First-principles data

Within r2SCAN+rVV10, MoO2Br2 adsorbed on a full inhibitor layer of bis(dimethylamino)dimethylsilane (bound by SiMe2(NMe2)2 → SiC6H17N2* + ½ H2; 2.0 per nm²), less one molecule per cell, on bare Mo(110) slab (1.54 nm² surface unit cell) is found to have a d(O_ads–Mo_surf), shortest of 2.07 Å, a min. d(Mo···Mo) between adsorbate and surface of 2.34 Å, an elevation of the precursor's Mo above the highest non-hydrogen atom of the undisturbed layer of -2.8 Å and a net charge of the adsorbed molecule by Bader charge analysis of -2.44 e.